Calculations on triclinic Fe₁₅O₁₆ [P1] with HSE yield a formation energy from the elements of -1.54 eV atom⁻¹.
With r²SCAN, we obtain for CaGeTe2 [P4/mmm] an atomic volume of 29.9 A^3/atom.
Calculations on TaMn2Pt9 [P4/mmm] with r²SCAN yield a modulus of elasticity in shear of 91 GPa and an elastic modulus (E) of 241 GPa.
With r²SCAN, we obtain for monoclinic YSc₃O [P2₁/c] a largest site-resolved magnetic moment of 0.19 μB, a magnetization of 0.00 T, a Fermi-level spin polarization magnitude of 0.00 % and an energy of the lowest non-ferromagnetic order relative to the ferromagnetic state of -7 meV per magnetic atom.
With r²SCAN, we obtain for cubic Nb₃Zn₃N [Fd3̄m] an atomic volume of 14.0 A^3/atom.
Calculations on the (001) surface of MnRu2Al3 [P4/mmm] with r²SCAN yield an E_surf of 1.62 J m⁻².
Calculations on tetragonal LaNiAs₂ [I4̄m2] with r²SCAN+rVV10 yield a modulus of elasticity in shear of 62 GPa and an elastic modulus (E) of 154 GPa.
Calculations on Mn5Co6Al [Cmmm] with r²SCAN yield a volumetric mass density of 7.95 g cm⁻³, an energy relative to competing phases of 50 meV atom⁻¹, a cohesive energy of 4.20 eV atom⁻¹ and a D(EF) of 0.58 per eV per atom.
With GGA-PBEsol, we obtain for cubic PtSbS [P2₁3] (compare: mixture) a PBEsol equilibrium volume of 19.65 A^3/atom and a PBEsol formation energy of -0.447 eV atom⁻¹.
With diffusion Monte Carlo on cohesion (with LDA's fixed nodes, against r²SCAN+rVV10), we obtain for tetragonal BaS₃ [P4̄2₁m] a DMC correction to E_coh of -0.20 eV atom⁻¹.
Calculations on the (10-11) surface of Ti7Ni3 [P63mc] (no spin) with r²SCAN yield an E_surf of 2.06 J m⁻².
With HSE, we obtain for tetragonal Ba₈As₅H [I4̄] a theoretical minimum vertical gap between the valence and conduction bands of 1.90 eV.
With r²SCAN+rVV10, we obtain for monoclinic AsSe₂ [P2₁] a modulus of elasticity in shear of 11 GPa and an elastic modulus (E) of 28 GPa.
Calculations on monoclinic As₂Cl (201̄) [C2/m] with r²SCAN+rVV10 yield an E_surf of 0.14 J m⁻².
Calculations on orthorhombic BaMnSnS₄ [Fdd2] with HSE yield a theoretical energy gap of 3.17 eV. Experiment gives it a band gap of 1.9 eV (orthorhombic).
With r²SCAN, we obtain for cubic Sc₃HgN [Pm3̄m] a theoretical energy gap of 0.00 eV.
Calculations on cubic SnV₂O₇ [Pa3̄] with r²SCAN yield a formation energy from the elements of -2.30 eV atom⁻¹.
Calculations on Ruddlesden-Popper Sr2ZrO4 [I4/mmm] with r²SCAN yield a magnetization M of 0.00 μ_B/atom.
With r²SCAN, we obtain for orthorhombic Ru₃Al₂Si₄ [Cmcm] a modulus of elasticity in shear of 106 GPa and an elastic modulus (E) of 271 GPa.
Calculations on triclinic Y₄Al₄O₁₁ [P1] with r²SCAN yield a magnetization M of 0.00 μ_B/atom.
Calculations on tetragonal Cu₈Ga [I4/mmm] with r²SCAN yield a bulk modulus K of 157 GPa.
Calculations on Cu3(AsO4)2 [P-1] with r²SCAN+U yield a bulk modulus K of 75 GPa.
With r²SCAN, we obtain for hexagonal LaRhHg (112̄1) [P6̄2m] an E_surf of 0.87 J m⁻².
Calculations on orthorhombic Ba₂NiZn [Amm2] with r²SCAN yield a formation energy from the elements of -0.05 eV atom⁻¹.